Calculated properties

According to DFT (r2SCAN), a Zn atom (bonded to 5 O; 3.40 Å from the defect) at interstitial H (charge -1; as H on metal; nearest metals Ga at 1.6 Å, Zn at 1.8 Å, Ga at 2.9 Å, In at 3.0 Å and Ga at 3.2 Å) in am-InGaZnO4 (remark: such values missed their lab check; a learned potential made the glass; usually not the lowest form at this charge; the sign means little, as η is near 1) has an electric quadrupole interaction constant C_Q(⁶⁷Zn) of 15.4 MHz and an EFG tensor asymmetry of 1.